compound & symmetry & method & volume [Å³/atom] \\
\hline
GaMo$_3$N$_5$ & R-3m & r²SCAN & 11 \\
ScSnSbS$_5$ & P2$_1$/m & r2SCAN+rVV10 & 24 \\